Simulation summary

Within optB88-vdW//rev-vdW-DF2, the reaction chd* → cyclo[CH2CHCHCHCHCH]* + H* on Ru(10-11) (chd: 1,3-cyclohexadiene) (remark: not checked against measurements) is found to have a reaction energy (each species adsorbed separately) of -0.68 eV.
Interstitial Mo in wurtzite AlN (P6$_{3}$mc) (ground-state configuration along the migration path) was studied in PBEsol (remark: the supercell may bias an open shell's anisotropy; not checked against measurements), where its lowest principal value of the elastic dipole (positive if it expands the crystal) (charge +2, Fermi level at the valence band top) equals 11.0 eV, its middle principal value of the elastic dipole (positive if it expands the crystal) (charge +2, Fermi level at the valence band top) equals 19.6 eV and its highest principal value of the elastic dipole (positive if it expands the crystal) (charge +2, Fermi level at the valence band top) equals 25.3 eV.
Within B2GP-PLYP-D3(BJ)//ωB97X-D3(BJ), the gas-phase dissociative electron attachment e⁻ + Si(CH2Ph)Cl3 → Si(CH2Ph)Cl2⁻ + Cl (remark: not checked against measurements) is found to have a thermochemical threshold energy at 0 K of 2.36 eV.
Within r2SCAN, an In atom (bonded to 6 O; to 5 O without the defect; 3.20 Å from the defect) at interstitial H (charge -1; as H on metal; nearest metals Zn at 1.7 Å, Zn at 1.8 Å, In at 2.4 Å, In at 3.2 Å and Ga at 3.2 Å) in amorphous In-Ga-Zn-O (In:Ga:Zn = 4:2:3) (remark: not checked against measurements; a learned potential made the glass; usually not the lowest form at this charge; includes a lasting rearrangement of the glass; without the cell's charged background, about 0.2 eV higher per unit of positive charge; with the core hole its sign may differ) is found to have an initial-state In 1s binding-energy shift (relative to its element's mean in the defect-free film) of -0.04 eV and an initial-state In 1s binding-energy shift (relative to the same atom without the defect) of -0.22 eV.
Within r2SCAN + Boltzmann transport with a constant mean free path, PdGa5 (I4/mcm) (r2SCAN structure) (remark: not checked against measurements) is found to have a transverse orbital magnetoresistance Δρ/ρ (averaged over three axes, with field times mean free path at 100 T nm) of 4.2 %, a transverse orbital magnetoresistance Δρ/ρ (averaged over three axes, with field times mean free path at 1000 T nm) of 110 %, a longitudinal orbital magnetoresistance Δρ/ρ (averaged over three axes, with field times mean free path at 100 T nm) of 1.9 % and a longitudinal orbital magnetoresistance Δρ/ρ (averaged over three axes, with field times mean free path at 1000 T nm) of 28 %.
Within PBE0-D3(BJ)//ωB97X-D3(BJ), gaseous Ru(OH)2 (name: dihydroxoruthenium) (remark: not checked against measurements) is found to have a vertical ionization energy of 9.05 eV, a vertical electron affinity of 1.24 eV, an adiabatic electron affinity of 1.39 eV and an anion vertical detachment energy of 1.51 eV.
Within r2SCAN molecular dynamics, one impact of a neutral 15 eV Ar atom on Br/Si(100)-(2×1) (two Br per dimer, one on each atom) (incident along the normal, aimed at a point 0.1 Å from the highest atom, which is Br, on a line that passes 0.10 Å from Br 2.1 Å above the top and 0.70 Å from Si at the top, slab at 0 K) (remark: one trajectory, not a mean) is found to have a greatest depth of the Ar (below the host's highest atom, negative above it) of -3.64 Å, a closest approach of the projectile to any Br atom of 1.74 Å, a greatest recoil energy of any of the slab's Si atoms of 4.30 eV and a greatest recoil energy of any of the slab's Br atoms of 8.19 eV.
An H on metal at an O vacancy holding one H (charge +1) in InGaZnO$_{4}$ (amorphous, low density, 5.53 g/cm³) was studied in HSE06 on r2SCAN geometries (remark: such values missed their lab check, which had only other elements; a learned potential made the glass; some sites aren't minima in HSE06; some sites include a lasting rearrangement of the glass), where its size of the quadrupole coupling C_Q of ²H (mean over the 6 sites where it's bonded to 1 In and 1 Ga) equals 0.061 MHz.
Within CCSD(T)//ωB97X-D3(BJ), the gas-phase dissociative electron attachment e⁻ + Si(iBu)Cl2 → Si(iBu)Cl + Cl⁻ (remark: not checked against measurements) is found to have a thermochemical threshold energy at 0 K of -0.19 eV.
Within transition-state theory on r2SCAN+rVV10, the reaction BuPO3H2 → O2P(OH)Bu* + H* (by O-H scission; BuPO3H2 = butylphosphonic acid) on bare Mo(110) (1.12 nm² cell, gas at 10 Pa) (remark: this method missed its lab check on sticking probabilities) is found to have a log10 of the net rate per site in s⁻¹, ignoring competing reactions (150 °C) of 4.3, a log10 of the net rate per site in s⁻¹, ignoring competing reactions (250 °C) of 4.3, a log10 of the net rate per site in s⁻¹, ignoring competing reactions (350 °C) of 4.3 and a log10 of the net rate per site in s⁻¹, ignoring competing reactions (450 °C) of 4.2.
Within ωB97M-V//ωB97X-D3(BJ), gaseous Co(MeCp)⁻ (quartet, anion of: (methylcyclopentadienyl)cobalt) (remark: the doublet is spin-contaminated, so the true gap may differ much) is found to have an electronic energy of the doublet relative to the quartet of 0.15 eV.
The reaction O-[C3H9Si]* + Ru(EtCp)2 → O-Ru(EtCp)* + [C3H9Si]EtCp (Ru(EtCp)2 = bis(ethylcyclopentadienyl)ruthenium) at a full inhibitor layer of hexamethyldisilazane (bound by SiMe3(NHSiMe3) + H* → SiC3H9* + SiC3H11N; 2.8 per nm²) on amorphous SiO2 with 4.1 OH per nm² (1.45 nm² cell, gas at 10 Pa) was studied in transition-state theory on optB88-vdW//r2SCAN+rVV10 (remark: not checked against measurements; from a constrained structure, not a true saddle; one patch of a glass that a learned potential made; the slab has a lower form; with estimated vibrations), where its Arrhenius activation energy of the reaction from the adsorbed state (250 °C) equals 4.15 eV, its log10 of the rate constant of the reaction from the adsorbed state in s⁻¹ (250 °C) equals -28.9 and its log10 of the reaction probability per collision (250 °C) equals -40.4.
In-doped monoclinic HfO$_{2}$ (P21/c) with In on 6.25% of cation sites and charge-compensating vacancies on 1.56% of O sites (+2% biaxial strain relative to the polar phase's (001) plane, lowest-energy orientation for this phase, one Hf$_{30}$In$_{2}$O$_{63}$ SQS cell) was studied in LDA (remark: not checked against measurements), where its mean static permittivity (at fixed strain) equals 17.1, its static permittivity normal to the film (at fixed strain, with its long axis in the film's plane and its twofold axis in the film's plane) equals 19.4, its mean optical permittivity equals 4.92, its lowest principal static permittivity (at fixed strain) equals 14.4, its middle principal static permittivity (at fixed strain) equals 17.5 and its highest principal static permittivity (at fixed strain) equals 19.4.
Within PBEsol on r2SCAN geometries, interstitially incorporated Cu in amorphous TiSi$_{2}$O$_{6}$ (charge state +1, E$_{F}$ at midgap, averaged over the lowest-energy site of each cell) (remark: not checked against measurements; a learned potential made the glass) is found to have a solution energy (against bulk Cu) of 0.49 eV and a solution energy (against a free Cu atom) of -3.59 eV.
Within RPBE//r2SCAN+rVV10, the reaction O-H* + O-SiH2I* → (O)2SiH2* + HI (later ligand exchange; following O-H* + SiH2I2 → O-SiH2I* + HI; the grafted Si is bonded to one O of the surface) on α-phase Al$_{2}$O$_{3}$(0001) surface after hydroxylation, with an areal density of bridging OH of 15.3 nm⁻² (1.37 nm² slab cell) (remark: not checked against measurements) is found to have a reaction energy (to the separated products, at the best site found) of 0.17 eV.
Within LAK on r2SCAN geometries, an O atom (bonded to 4 In; 3.80 Å from the defect) at interstitial H (charge +1; as a hydroxyl; nearest metals Zn at 2.4 Å, In at 2.5 Å, Zn at 2.6 Å, In at 2.6 Å and In at 2.7 Å) in amorphous In-Zn oxide (In:Zn = 1:1) (remark: such values missed their lab check; a learned potential made the glass) is found to have a quadrupole coupling C_Q of ¹⁷O of 1.40 MHz.
The reaction Hf* + F* + C2H6(g) → Hf(C2H5)* + HF(g) at a top Hf atom (originally bonded to 6 F) on HfF$_{4}$ (100) surface (lateral cell area of 1.52 nm²) was studied in r2SCAN+rVV10 (remark: not checked against measurements), where its reaction energy of the ligand's uptake equals 2.18 eV.
Within transition-state theory on r2SCAN+rVV10, the reaction [C2H2O2]H* + RuO4 → [C2H2O2]ORuO2(OH)* at a full inhibitor layer of acetic acid (bound by AcOH → C2H3O2* + ½ H2; 6.7 per nm²) on clean copper (111) surface (1.48 nm² periodic slab, gas held at 10 Pa) (remark: not checked against measurements; from a constrained structure, not a true saddle; with estimated vibrations) is found to have a log10 of the reverse rate constant in s⁻¹ (250 °C) of 9.5.
A silicon–nitrogen divacancy in sinoite (Si$_{2}$N$_{2}$O) (charge +1, spin 1, about C1 symmetry, nucleus: N with 1 N at 1.40 Å and 2 Si at 1.82 to 1.95 Å, 5.05 Å from the atom with the most spin) was studied in PBEsol on HSE06 geometries (remark: the sign means little, as η is near 1), where its quadrupole coupling eQVzz/h of ¹⁴N equals 4.03 MHz.
Within r2SCAN-D4//ωB97X-D3(BJ), gaseous Ru(PhEt) (name: (ethylbenzene)ruthenium) (remark: not checked against measurements) is found to have a vertical ionization energy of 6.16 eV, an adiabatic ionization energy of 6.11 eV, a vertical electron affinity of 0.61 eV, an adiabatic electron affinity of 0.66 eV and an anion vertical detachment energy of 0.62 eV.
the gas-phase dissociation AsH(NMe2) → As(NMe2) + H was studied in CCSD(T)//ωB97X-D3(BJ) (remark: not checked against measurements; a ground state's spin is unsure), where its bond dissociation energy at 0 K equals 2.91 eV.
Within ωB97M-V//ωB97X-D3(BJ), the gas-phase dissociation SbH2(OEt)⁺ → SbH(OEt) + H⁺ (remark: not checked against measurements) is found to have a dissociation energy at 0 K of 7.29 eV.
wurtzite-type AlN with beryllium substituted on 16.7% and tin on 16.7% of the cation sites (σ = 0, monodomain, single SQS configuration, Al$_{32}$Be$_{8}$Sn$_{8}$N$_{48}$) was studied in r2SCAN (remark: not checked against measurements), where its piezoelectric constant e33 equals 1.35 C/m², its piezoelectric constant e31 equals -0.53 C/m², its piezoelectric constant e15 equals -0.25 C/m² and its piezoelectric constant e31,f of a clamped film equals -0.93 C/m².
the aqueous equilibrium [La(H2O)9]³⁺ + C4H4O6²⁻ ⇌ [La(C4H4O6)(H2O)7]⁺ + 2 H2O (ligand, in any protonation state: L-tartrate) was studied in PBE0-D3(BJ)/SMD//B3LYP-D4 with no outer waters (remark: the same calculation in ωB97M-V/SMD missed its lab check; the method's mean absolute error on like measurements is 8.8 log units), where its log10 of the binding constant at 25 °C equals 8.4.
Cl-atom loss on electron ionization of gaseous AsCl$_{2}$ (products: AsCl⁺ + Cl + 2 e⁻) was studied in B2GP-PLYP-D3(BJ)//ωB97X-D3(BJ) (remark: not checked against measurements), where its thermochemical threshold energy at 0 K equals 12.01 eV.
an isolated pair of neutral Ga and Mo atoms (lowest electronic state found, relative to the separate atoms) was studied in scalar-relativistic Hartree-Fock (remark: not checked against measurements), where its interaction energy (2.2 Å apart) equals 1.338 eV and its interaction energy (2.4 Å apart) equals 0.453 eV.
Within HSE06 on r2SCAN geometries, Si-substituted beta-Ga$_{2}$O$_{3}$ (C2/m, Ga-site fraction 2.5%, dopant concentration 9.5×10²⁰ cm⁻³) (ordered array of neutral impurities, 4 nearest-neighbor O, pure host's r2SCAN lattice, spin-orbit coupling neglected) (remark: this method missed its lab check) is found to have a calculated change in the band gap (undoped host with as many electrons in jellium) of -0.108 eV, a rise of the absorption edge (undoped host with as many electrons in jellium) of 0.978 eV, an optical effective mass (undoped host with as many electrons in jellium) of 0.404 m_e and a unscreened plasma energy (undoped host with as many electrons in jellium) of 1.80 eV.
Ni substituting for W at the Σ9 (114)[1-10] symmetric tilt grain boundary in bcc W (coverage of 1 Ni per 0.21 nm² of grain boundary, strained in tension perpendicular to the boundary at 0 K without Poisson contraction, 34-site bicrystal supercell with a smallest lateral dimension of 4.5 Å and boundaries separated by 13 Å) was studied in r2SCAN (remark: not checked against measurements; usually a few % past an instability), where its ideal tensile strength (the highest normal stress) equals 31.3 GPa.
Within LDA, polar orthorhombic (Pca21) Hf0.5Zr0.5O2 with Al on 6.25% of the cation sites, compensating vacancies on 1.56% of the O sites and uncompensated vacancies on 3.12% of the O sites (stress-free, one quasi-random Hf15Zr15Al2O61 cell) (remark: not checked against measurements; uncertain, as one strain is very soft) is found to have a Hill bulk modulus of 220 GPa and a Hill shear modulus of 101 GPa.
the 8-formula-unit anatase TiO$_{2}$ supercell with 3 Hf substituted for Ti (one special quasirandom structure, stress-free, space group P2) was studied in r2SCAN+rVV10 (remark: not checked against measurements), where its share of O in the valence band edge equals 0.97 and its share of Ti in the conduction band edge equals 0.96.
An O atom (bonded to 3 In and 1 Ga; 2.73 Å from the defect) at interstitial H (charge -1; as H on metal; nearest metals In at 1.8 Å, Ga at 2.2 Å, Zn at 2.3 Å, In at 3.1 Å and In at 3.3 Å) in amorphous In-Ga-Zn oxide (In:Ga:Zn = 3:1:2) was studied in r2SCAN (remark: such values missed their lab check; a learned potential made the glass; usually not the lowest form at this charge), where its quadrupole coupling C_Q of ¹⁷O equals -3.32 MHz and its field-gradient asymmetry η equals 0.59.
Within r2SCAN+rVV10 on rescaled rev-vdW-DF2 geometries, B in place of one Zr atom 1.1 Å below the Si-terminated ZrSi2(021) surface (axes c < a < b, B relaxes off the site) (remark: the same calculation in rev-vdW-DF2 missed its lab check on pure metals; metastable, as a structure with a displaced host atom lies over 1 eV lower; reference state: a host atom moved far off its site; reference state: metastable, as the impurity lies lower away from the site) is found to have a segregation energy (from the like site 4.6 Å deep, negative if this site is favored) of -0.97 eV.